Computed values

According to r2SCAN, Zn2GeSiN4 (P2_1) (remark: signs depend on the cell's orientation) has a d22 coefficient for second-harmonic generation of 3.80 pm/V, a d23 coefficient for second-harmonic generation of -2.30 pm/V, a d16 coefficient for second-harmonic generation of -1.76 pm/V and a d14 coefficient for second-harmonic generation of 0.61 pm/V. According to HSE06 + SOC, conduction-band electrons in Ti(PO4)F (C2/c) has a Seebeck coefficient (1e+18 cm⁻³ doping, 300 K) of -675 μV K⁻¹, a Seebeck coefficient (1e+19 cm⁻³ doping, 300 K) of -477 μV K⁻¹, a Seebeck coefficient (1e+20 cm⁻³ doping, 300 K) of -283 μV K⁻¹ and a Seebeck coefficient (1e+21 cm⁻³ doping, 300 K) of -117 μV K⁻¹.